DFT results

[LAK] AgHf2 [I4/mmm, no. 139], with the lattice vectors of Ti2Ag: density of states within about 0.2 eV of the Fermi level = 0.452 states/eV per atom, mean Fermi velocity = 5.234 10⁵ m/s
[r2SCAN] Mo3Ta4 [P6/mmm, no. 191], with the lattice vectors of Ta4Cr3: density of states within about 0.2 eV of the Fermi level = 0.872 states/eV per atom
[LDA] Y2ZrAg3 [P-3m1]: density of states within about 0.2 eV of the Fermi level = 1.238 states/eV per atom
[vdW-DF-cx] Ag3Sb [Pmmn, no. 59], under biaxial strain of +2.25% in the (010) plane: density of states within about 0.2 eV of the Fermi level = 0.231 states/eV per atom, energy relative to the unstrained cell = 8.094 meV/atom, mean in-plane stress, positive in tension = 2.939 GPa
[WC] GaCu2Sr [C2/m, no. 12]: density of states within about 0.2 eV of the Fermi level = 0.476 states/eV per atom, mean Fermi velocity = 6.265 10⁵ m/s
[HISS] LaNi2Ga [R-3m]: density of states within about 0.2 eV of the Fermi level = 0.551 states/eV per atom, mean Fermi velocity = 5.238 10⁵ m/s
[PBEsol] SnCu2Sb [R3m, no. 160], with the lattice vectors of Au2SnSb: density of states within about 0.2 eV of the Fermi level = 0.500 states/eV per atom, mean Fermi velocity = 8.335 10⁵ m/s, Drude plasma energy (mean over directions) = 6.638 eV, Drude plasma energy (in the basal plane) = 6.586 eV, Drude plasma energy (along c) = 6.739 eV, resistivity times mean free path, ρλ (mean over directions) = 10.27 10⁻¹⁶ Ω m²
[rVV10] In4BAs4Sb [R3m, no. 160], pressure: 3 GPa (remark: doubtful): density of states within about 0.2 eV of the Fermi level = 0.107 states/eV per atom
[LDA] ordered Ta0.5Nb1.5CAs [P3m1, no. 156], with the lattice vectors of TaNb3C2P2: density of states within about 0.2 eV of the Fermi level = 0.308 states/eV per atom
[HSE06] BAl2P3 [Immm, no. 71]: density of states within about 0.2 eV of the Fermi level = 0.303 states/eV per atom
[HSE06] PbSbTe3 [P2_1/m, no. 11]: density of states within about 0.2 eV of the Fermi level = 0.487 states/eV per atom
[LDA] Al3Ir4Mo [P4/mmm, no. 123]: density of states within about 0.2 eV of the Fermi level = 0.689 states/eV per atom
[HSE06] ZnMoNb6 [I4/mmm, no. 139]: density of states within about 0.2 eV of the Fermi level = 0.874 states/eV per atom
[r2SCAN] Al2Sc6CN [Fm-3m, no. 225], under uniaxial strain of -2.4% in the [111] direction: density of states within about 0.2 eV of the Fermi level = 0.312 states/eV per atom, energy relative to the unstrained cell = 7.014 meV/atom, uniaxial stress, positive in tension = -5.356 GPa
[HSE06] InRh3CaGe [P-6m2, no. 187] (remark: doubtful): density of states within about 0.2 eV of the Fermi level = 0.405 states/eV per atom
[WC] NiIn2 [Fm-3m]: density of states within about 0.2 eV of the Fermi level = 0.453 states/eV per atom, mean Fermi velocity = 9.457 10⁵ m/s